germanium vacancy (V_Ge) in the vicinity of the Ge(001)-Al2O3 interface, in Ge, d = 7.6 Å from interface 1 (top Ge(001) face/Al2O3), site CN = 4 (Ge); HSE06 hybrid DFT (remark: one site in one model; this method missed its lab check); isotropic Ge-73 hyperfine coupling constant of the atom with the largest spin density, charge state -1 -129.7 MHz